Computed values

Task: estimate the DFT-LDA result for a neutral La vacancy (site 3 of 3) in La7Bi2SbN2 in I4/mmm (24-atom cell, from the pure elements) (remark: doubtful: it includes the strain energy of another functional's geometry).
Answer: defect formation enthalpy ΔHf 1.90 eV

Task: estimate the DFT (PBEsol) result for the (100) surface of SnTe5 in P2/m (16.4 Å film).
Answer: surface energy σ 0.34 J/m²

Task: estimate the DFT (PBEsol) result for the (10-11) Pd2Cr2C surface in R-3m (7.2 Å thick layer) (remark: doubtful).
Answer: surface energy σ 2.18 J/m²

Q: What does r2SCAN meta-GGA give for the (11-20) Cu6Ag surface in R-3 (10.2 Å thick layer)?
A: The average nearest-neighbor distance is 2.468 angstrom, the film thickness measured between the outermost atomic centers is 9.347 angstrom and the separation of the closest pair of atoms is 2.373 angstrom.

Q: What does r2SCAN meta-GGA give for Ti on the vanadium site (Ti_V) in Cr4W3V in P4/mmm (1/4 substitution)?
A: The energy of substitution is 0.16 eV.

Task: estimate the DFT-LDA result for the (100) B5N4P surface in I-4 (12.1 Å thick layer) (remark: doubtful: it includes the strain energy of another functional's geometry).
Answer: surface energy σ 4.05 J/m²

Task: estimate the PBEsol+D3 result for the (010) InHg2CuSe4 surface in Cm (10.5 Å thick layer) (remark: doubtful: it includes the strain energy of another functional's geometry).
Answer: surface energy σ 0.51 J/m²

Q: What does SOGGA give for a neutral Cu vacancy in SrYCuS3 in Cmcm (36-atom cell, from the pure elements) (remark: doubtful: it includes the strain energy of another functional's geometry)?
A: The defect formation enthalpy ΔHf is 1.35 eV.

Q: What does DFT (PBEsol) give for the (110) Ru5GeSi4 surface in P4/mmm (8.3 Å thick layer)?
A: The N(E) within ~0.2 eV of EF is 0.450 states/eV per atom.

Task: estimate the HSE06 hybrid DFT result for the (100) surface of BaSF in C2/m (8.8 Å film).
Answer: average nearest-neighbor distance 2.378 angstrom, film thickness measured between the outermost atomic centers 7.648 angstrom and separation of the closest pair of atoms 2.073 angstrom

Q: What does r2SCAN meta-GGA give for Cu on the Au site (Cu_Au) in AuRu2Y3 in P4/mmm (1/4 substitution)?
A: The energy of substitution is 1.42 eV.

Task: estimate the HSE06 hybrid DFT result for vanadium on the Ti site in MgTi2O5 (magnesium dititanate) in C2/c (1/12 substitution).
Answer: a 9.959 angstrom, unit-cell edge length b 5.125 angstrom, lattice constant c 6.983 angstrom, doped-site bond distance d_avg, averaged over the 5 nearest neighbours 1.904 angstrom and relative change in mean atomic volume -0.224 %

Task: estimate the r2SCAN meta-GGA result for Ru on the Ti site (Ru_Ti) in A15 AuTi3 (1/24 substitution).
Answer: a 5.071 angstrom, doped-site bond distance d_avg, averaged over the 14 nearest neighbours 2.925 angstrom and relative change in mean atomic volume -0.794 %

Task: estimate the DFT (PBEsol) result for the (11-20) IrBaGeO6 surface in P312 (7.7 Å thick layer) (remark: not the ground state).
Answer: N(E) within ~0.2 eV of EF 0.286 states/eV per atom, spin polarization around the Fermi energy 26.44 % and maximum atom-resolved spin moment 1.038 Bohr magnetons

Task: estimate the DFT-LDA result for Cd2Hg3SeTe4 in C2 (remark: doubtful: it includes the strain energy of another functional's geometry).
Answer: E_form -0.24 eV per atom

Task: estimate the r²SCAN+SOC result for RhLaGe in P63/mmc.
Answer: N(E) within ~0.2 eV of EF 0.883 states/eV per atom